Computed values

According to PBEsol, tetragonal AsBiOSr4 (I4mm, no. 107) (remark: doubtful) has an average high-frequency dielectric constant of 8.924, a lattice thermal conductivity (κxx + κyy + κzz)/3 at room temperature of 1.672 W/mK, a lattice thermal conductivity κ⊥ (normal to c) at room temperature of 1.803 W/mK, a lattice thermal conductivity parallel to c (300 K) of 1.410 W/mK, a lattice thermal conductivity (κxx + κyy + κzz)/3 at room temperature with one isotope per element of 1.675 W/mK and a directionally averaged long-wavelength refractive index of 2.987. At the r2SCAN level, rhombohedral As3H4PRa4 (R3m, no. 160) (remark: doubtful) shows an average high-frequency dielectric constant of 5.901 and a directionally averaged long-wavelength refractive index of 2.429. According to PBEsol, cubic LiPdSnY (F-43m, no. 216) (remark: doubtful) has an average high-frequency dielectric constant of 21.00 and a directionally averaged long-wavelength refractive index of 4.583. According to r2SCAN+D3(BJ)-ATM, scheelite-type scandium vanadate (I41/a, no. 88) (+2% equibiaxial strain in (110), other strain components zero) has an average high-frequency dielectric constant of 5.460 and a directionally averaged long-wavelength refractive index of 2.337. At the PBEsol level, MgCu2SiSSe3 (Cm) (remark: doubtful) shows an average high-frequency dielectric constant of 8.173 and a directionally averaged long-wavelength refractive index of 2.859. At the PBEsol level, monoclinic Ba4SSe7Si2 (Pm, no. 6) shows an average high-frequency dielectric constant of 5.894 and a directionally averaged long-wavelength refractive index of 2.428. According to r2SCAN, CdZnS2 (Cm) has an average high-frequency dielectric constant of 5.502 and a directionally averaged long-wavelength refractive index of 2.346. Experimentally, SiN (phase not stated) has a refractive index of 2.2 (at 1550 nm, LPCVD film, nominal composition). According to r2SCAN+D3(BJ), orthorhombic silicon mononitride (Pnnm, no. 58) has an average high-frequency dielectric constant of 4.829 and a directionally averaged long-wavelength refractive index of 2.198. According to r2SCAN+D3(BJ), tetragonal ordered Ga0.2Al0.8P (I-4, no. 82) has an average high-frequency dielectric constant of 7.702, a directionally averaged long-wavelength refractive index of 2.775 and an optical anisotropy Δn (ne − no) of -0.001. At the LDA level, orthorhombic strontium peroxide (Cmcm, no. 63) (+2.25% uniaxial deformation along [001], cell otherwise fixed) shows an average high-frequency dielectric constant of 2.871 and a directionally averaged long-wavelength refractive index of 1.694. At the LDA level, AgPbTeF (P4/nmm) (remark: doubtful) shows an average high-frequency dielectric constant of 13.25 and a directionally averaged long-wavelength refractive index of 3.641. According to PBEsol, rhombohedral O6SeTe (R-3, no. 148) (+2.4% uniaxial deformation along [0001], cell otherwise fixed) (remark: doubtful) has an average high-frequency dielectric constant of 6.710 and a directionally averaged long-wavelength refractive index of 2.590. According to PBEsol, triclinic Au4Br3FSe4 (P1, no. 1) (remark: doubtful) has an average high-frequency dielectric constant of 9.080 and a directionally averaged long-wavelength refractive index of 3.013. According to r2SCAN+D4, tetragonal Cd2CsGaSe4 (I-42m, no. 121) (remark: doubtful: a reported test of magnetic order or of stability may not show what is said of it) has an average high-frequency dielectric constant of 6.954. At the PBEsol level, monoclinic Bi2La2O4SSe (Pm, no. 6) shows an average high-frequency dielectric constant of 7.063 and a directionally averaged long-wavelength refractive index of 2.658. According to PBEsol, rhombohedral LuNaPo2 (R-3m, no. 166) (uniaxial [11-20] strain of +1.6%) (remark: doubtful) has an average high-frequency dielectric constant of 9.463 and a directionally averaged long-wavelength refractive index of 3.076.